First-principles data

DFT (r2SCAN) gives the monoclinic ScNi₃Zn₉(010) surface (No. 12) (without spin polarization) a surface energy of 1.5 J/m2. DFT (r2SCAN) gives the cubic Sc₂OsPt(111) surface (No. 225) a surface energy of 2.1 J/m2.